YSc5InN7 [Cm], neutral Sc vacancy (site 4 of 5), 28-atom cell, from the pure elements
functional: PBEsol
remark: doubtful
formation energy: 9.54 eV

monoclinic CuInGa₃ [P2₁/m]
functional: HSE06
density of states within about 0.2 eV of the Fermi level: 0.284 states/eV per atom

rhombohedral Sb₄Te₃ [R3̄m], titanium replacing antimony (6-fold site), 1 out of 16
functional: PET-OMat-S (machine-learned potential)
substitution energy: -1.09 eV

tetragonal LaAgOSe (101) surface [P4/nmm], film 11.2 angstroms in thickness
functional: HSE06
calculated smallest direct gap: 1.938 eV

K2SrZn2SeS3 [Cm]
functional: r2SCAN
volume: 26.1 Å³/atom

monoclinic Cd₅HgO₆ [C2/m], gallium replacing cadmium (site 2 of 3), 1 out of 15
functional: PBEsol
density of states within about 0.4 eV of the Fermi level: 0.039 states/eV per atom

monoclinic IrBiP (110) surface [P2₁/c], film 8.6 angstroms in thickness
functional: LDA
work function: 4.40 eV

pyrochlore Y₂Mo₂O₇, lutetium replacing yttrium, 1 out of 8
functional: r2SCAN
density of states within about 0.4 eV of the Fermi level: 0.225 states/eV per atom
spin polarisation near the Fermi level: 99.97 %
net spin moment of the cell: 16 μB
largest spin moment on one atom: 1.172 μB